First-principles data

formula, symmetry, system, functional, cell parameter a [angstrom], cell length c [angstrom], avg. dopant–NN distance (3 neighbors) [angstrom], change in cell volume per atom [%]
alpha-Si3N4, P31c, "O substituting for N (site 4 of 4), 1 in 16", r2SCAN meta-GGA, 7.775, 5.620, 1.801, 0.651